{"formula": "brucite (H2MgO2)", "xc": "rVV10", "bulk modulus [GPa]": 58, "measured": "bulk modulus = 42 GPa (brucite)"}
{"formula": "ordered W0.75Mo0.25SeTe", "sg": "Cm, monoclinic", "xc": "MACE-MPA-0+D3(BJ) (machine-learned potential)", "bulk modulus [GPa]": 57}
{"formula": "hexagonal potassium bismuthide", "sg": "P6_3/mmc, hexagonal", "xc": "LDA", "bulk modulus [GPa]": 15}
{"formula": "ordered Sn0.5Ge0.5", "sg": "P3m1, trigonal", "xc": "PBEsol", "bulk modulus [GPa]": 50}
{"formula": "TaZr", "sg": "R-3m, rhombohedral", "xc": "EAM (force field)", "bulk modulus [GPa]": 111}
{"formula": "ordered Cd0.6Hg0.4S0.8Se0.2", "sg": "R3m, rhombohedral", "xc": "revPBE+D3(BJ)", "bulk modulus [GPa]": 57}
{"formula": "Na", "sg": "I4/mmm", "xc": "PBEsol", "bulk modulus [GPa]": 8, "measured": "Na (Im-3m): bulk modulus = 6.8 GPa (300 K)"}
{"formula": "Li9Ge4", "sg": "P6_3/mmc, hexagonal", "xc": "PET-MAD-S 1.6 (machine-learned potential)", "bulk modulus [GPa]": 32}
{"formula": "PbGeSi14", "sg": "P-42m", "xc": "PET-MAD-S 1.6 (machine-learned potential)", "bulk modulus [GPa]": 80}
{"formula": "HfZr3O8", "sg": "C222", "xc": "PBE", "bulk modulus [GPa]": 174}
{"formula": "ordered Sn0.5Ge0.4Si0.1", "sg": "R3m, rhombohedral", "xc": "SevenNet-l3i5 (machine-learned potential)", "bulk modulus [GPa]": 49}
{"formula": "MoVTiSi6", "sg": "P2, monoclinic", "xc": "PET-MAD-S 1.6 (machine-learned potential)", "bulk modulus [GPa]": 170}